DFT results

Calculations on a 2D form of monoclinic HfV2SnS8 (Pm) (2-layer stack) with rev-vdW-DF2 yield an E_vac − EF of 6.10 eV.
Calculations on hexagonal Ca3AuSn3Ge2(10-10) surface (P-62m) (13.0 Å slab) with PBEsol yield an E_vac − EF of 3.12 eV.
Calculations on a (110)-oriented slab of YSi2 (ca. 8 Å thick, outermost yttrium exchanged for scandium) with PBEsol yield an E_vac − EF of 4.03 eV.
With HSE06, we obtain for orthorhombic NbRuP(0 0 1) surface (Pnma) (14.3 Å slab) an E_vac − EF of 3.92 eV.
With HSE06, we obtain for a (10-10)-oriented slab of TaW6 (slab thickness ca. 10 Å, Miller indices {541} in the underlying cubic lattice, Re substitution at the outermost W positions) an E_vac − EF of 4.67 eV.
Calculations on monoclinic In3BiSe(1 0 0) surface (P21/m) (13.0 Å slab) with r2SCAN (remark: doubtful) yield an E_vac − EF of 4.57 eV.
Calculations on a 2D form of rhombohedral YInSe3 (R3m) (3-layer stack) with r²SCAN+D3(BJ) (remark: doubtful) yield an E_vac − EF of 3.71 eV.
With r2SCAN, we obtain for orthorhombic LaFeSi2(0 0 1) surface (Cmcm) (10.0 Å slab) (remark: doubtful) an E_vac − EF of 3.60 eV.
With r2SCAN, we obtain for a (11-20) film of RuAgCu2 (about 8 Å thick, with Rh for the outermost Ag) an E_vac − EF of 4.51 eV.
With SG4, we obtain for tetragonal Pt4Au5(1 1 0) surface (I4/mmm) (6.0 Å slab) an E_vac − EF of 5.56 eV.
Calculations on monoclinic CoCrP2(0 0 1) surface (P21/m) (11.6 Å slab) with PBEsol yield an E_vac − EF of 5.21 eV.
With HSE06, we obtain for rhombohedral Pd5Ni(10-10) surface (R32) (5.4 Å slab) an E_vac − EF of 4.78 eV.
Calculations on orthorhombic BaPtBi3(0 1 0) surface (Pmn21) (13.1 Å slab) with HSE06 yield an E_vac − EF of 3.22 eV.
Calculations on orthorhombic MgPtPd4(0 1 0) surface (Cmmm) (11.6 Å slab) with r²SCAN+SOC yield an E_vac − EF of 4.91 eV.
With HSE06, we obtain for the (110) surface of FeSi (Pm-3m) (17.4 Å film) an E_vac − EF of 4.98 eV.
Calculations on monoclinic Au2CuSn3(1 0 0) surface (C2/m) (6.5 Å slab) with r²SCAN+SOC (remark: doubtful) yield an E_vac − EF of 4.54 eV.
Calculations on orthorhombic RuB2(1 1 0) surface (4.9 Å slab) with r2SCAN yield an E_vac − EF of 5.26 eV.
With r2SCAN, we obtain for tetragonal BaLaFeO4(1 0 0) surface (I4mm) (9.4 Å slab) an E_vac − EF of 2.61 eV.
Calculations on orthorhombic TiAl2(1 0 0) surface (Pmmn) (7.7 Å slab) with PBEsol yield an E_vac − EF of 3.82 eV.
With r2SCAN, we obtain for orthorhombic Mn2Pt6Ni(0 0 1) surface (Fmmm) (5.8 Å slab) (remark: not the ground state) an E_vac − EF of 5.03 eV.
Calculations on a (11-20)-oriented slab of RuCo2PtAl4 (slab thickness ca. 8 Å, Miller indices {110} in the underlying cubic lattice, Ge substitution at the outermost Al positions) with PBEsol yield an E_vac − EF of 4.86 eV.
With r2SCAN, we obtain for tetragonal TaMoO4(1 0 0) surface (I41md) (6.9 Å slab) an E_vac − EF of 4.89 eV.
Calculations on tetragonal NbPd2(1 0 0) surface (I4/mmm) (8.4 Å slab) with mBEEF yield an E_vac − EF of 4.33 eV.
Calculations on monoclinic FeAuSb4(1 1 0) surface (P2/m) (9.4 Å slab) with MS-PBEl yield an E_vac − EF of 4.47 eV.
With r2SCAN, we obtain for tetragonal Ir8Pt(1 0 0) surface (I4/mmm) (16.3 Å slab) an E_vac − EF of 4.93 eV.
Calculations on monoclinic Pd3InSn(1 0 0) surface (C2/m) (14.6 Å slab) with r2SCAN yield an E_vac − EF of 4.26 eV.
With r²SCAN+D3(BJ), we obtain for tetragonal SrLa4Se5(1 0 0) surface (I4/mmm) (8.5 Å slab) an E_vac − EF of 2.24 eV.
With rVV10, we obtain for cubic Pd2P(1 1 1) surface (Fm-3m) (19.6 Å slab) an E_vac − EF of 4.61 eV.
With r2SCAN, we obtain for tetragonal La3ZnIn2(1 1 0) surface (P4/mmm) (5.3 Å slab) an E_vac − EF of 2.90 eV.
Calculations on the (11-20) surface of AgRu (R-3m) (5.4 Å film) with r2SCAN yield an E_vac − EF of 4.40 eV.
With PBEsol, we obtain for tetragonal MgZr3N4(1 0 0) surface (I4/mmm) (9.0 Å slab) an E_vac − EF of 2.41 eV.
With HSE06, we obtain for hexagonal Nb2CuAl3(10-10) surface (P63/mmc) (8.8 Å slab) an E_vac − EF of 4.22 eV.